First-principles data

[PET-OMAD-S (machine-learned potential)] AgAu3Hg4I4Te4 in #6 (remark: doubtful: the cell and its end members may not have kept one structure): E_mix (ref. AgHgTeI and AuHgTeI, both Pmma) = -0.780 meV per atom